crystal  functional  log10 k<sub>fwd</sub> (s⁻¹) at 200 °C  log10 k<sub>fwd</sub> (s⁻¹) at 300 °C  log10 k<sub>fwd</sub> (s⁻¹) at 400 °C  lg(k<sub>rev</sub>/s⁻¹) at 300 °C, site-normalised, unit coverages
CHCC(C)CC(ads) → CCCC(ads) + CHC(ads) on Ru(10-11)  harmonic transition-state theory on RPBE//rev-vdW-DF2  2.6  4.5  5.8  0.4